First-principles data

Crystal	Space group	Case	Functional	Result
δ-Al3FeSi2	Pbcn, No. 60	Cl interstitial defect	r²SCAN	E_b of one added Cl atom -1.21 eV; change in cell volume induced by one extra chlorine atom 22.5 Å³; change in total magnetic moment of the cell on adding one Cl atom 0.00 Bohr magnetons
nickel manganese telluride (Ni2MnTe3)	P21/m, No. 11	-	r2SCAN+rVV10	elongation of the equilibrium morphology 1.11; flatness of the equilibrium crystal shape 2.75; percentage area of the main crystallographic form in the equilibrium habit 44 %; average surface energy of the equilibrium crystal shape 0.41 J m⁻²; formation energy at a particle size of 5 nm -0.192 eV/atom; ECS sphericity 0.78